First-principles data

* CaFeIrSi2 (space group I-4m2), neutral vacant silicon site, Si-rich: DFT (r2SCAN) E_form 2.8 eV
* SrMnSbF (space group P4/nmm), neutral Mn vacancy, Mn-rich: DFT (r2SCAN) E_form 2.0 eV
* CaCuO2 (space group Cmmm), neutral vacant copper site, Cu-rich: DFT (r2SCAN) (remark: Another defect let the crystal relax to a form that is 9 meV per atom lower, so the crystal is unstable at 0 K, and these numbers are for the undistorted form) E_form 1.8 eV
* α-Zn2V2O7 (space group C2/c), neutral V vacancy, V-rich: DFT (r2SCAN) E_form 12.1 eV